Computed values

With hybrid DFT (HSE06), we obtain for rhombohedral Al3PdZr2 (R-3m, no. 166) (remark: without LO-TO splitting) a maximum zone-center phonon frequency (no LO-TO splitting) of 450 1/cm.